Computed values

Li4ZnSe3 (No. 9); r²SCAN; average volume per atom 19.9 A^3/atom
ScCrAs2 (No. 166); r²SCAN; average volume per atom 18.5 A^3/atom